Task: estimate the r²SCAN result for the Li2In3Sn3(110) surface (space group Imm2, #44).
Answer: surface energy 0.60 J m⁻²

Experiment gives WSi2 (C11b, I4/mmm) a density of 9.9 g/cm³.
Task: estimate the r²SCAN result for WSi2 (space group F222, #22) (spin polarization neglected).
Answer: theoretical density 9.92 g cm⁻³, atomization energy per atom 6.05 eV per atom and N(E_F) 0.063 per eV per atom

Task: estimate the r²SCAN+rVV10 result for the LiBiSe2(100) surface (space group P4_12_12, #92).
Answer: ionization energy 5.10 eV

Q: What does r²SCAN+rVV10 give for BaNbF7 (space group P21/m)?
A: The bulk modulus K is 48 GPa.

Q: What does HSE06 with independent particles, at long wavelengths give for LuBi3O6 (space group P2_1/c, #14) (wavelength: 193)?
A: The static refractive index (HSE06, independent-particle approximation) is 2.32 and the zero-frequency IPA birefringence from the HSE06 band structure is 0.038.

Task: estimate the r²SCAN+U result for V3MoO6 (space group R3, #146).
Answer: shear elastic modulus 62 GPa and elastic modulus 170 GPa

Q: What does r²SCAN give for B2 TaMo?
A: The bulk modulus K is 241 GPa.

Task: estimate the r²SCAN result for Ba6Hf5TiO18 (space group Cmmm).
Answer: theoretical density 7.96 g cm⁻³, decomposition energy ΔE_d (compound minus competing phases) 6 meV per atom and atomization energy per atom 6.94 eV per atom

Q: What does r²SCAN give for the LaPtAl3(110) surface (space group I4mm, #107)?
A: The surface energy is 1.42 J m⁻².

Task: estimate the r²SCAN result for TbGa3 (space group P6_3/mmc, #194) (remark: 4f moments left out).
Answer: magnetic moment per atom 0.00 Bohr magnetons per atom

Task: estimate the r²SCAN result for C11b MoGe2.
Answer: bulk modulus K 177 GPa

Q: What does r²SCAN give for GeAs2 (space group Pmc2_1, #26)?
A: The bulk modulus K is 20 GPa.

Q: What does r²SCAN, from the optical spectrum give for DyThNi4 (space group Pmmm, #47)?
A: The free-carrier plasma frequency ω_p is 3.14 eV.

Q: What does r²SCANh give for MgCdZn2Si3As6S (space group P1)?
A: The calculated lowest direct bandgap is 2.33 eV.

As measured, Bi2O3 (P21/c) has a formation enthalpy of -137.1 kcal/mol (291 K).
Task: estimate the HSE06 result for Bi2O3 (space group Pbcn).
Answer: formation energy per atom -1.10 eV per atom

Task: estimate the HSE06 with spin-orbit coupling result for Bi2Sb2C3H6Te5Cl2 (space group P1, #1).
Answer: E_g (HSE06+SOC) 0.32 eV, HSE06 spin splitting at the valence band maximum 139 meV, linear-in-k spin-splitting parameter of the valence band edge from HSE06 1.56 eV Å, Rashba-like share of the spin pattern at the top of the valence band (HSE06 hybrid functional) 99 %, fraction of the valence-band-edge spin texture along a single axis (HSE06) 58 % and overall uniaxial spin fraction at the valence band maximum in HSE06 56 %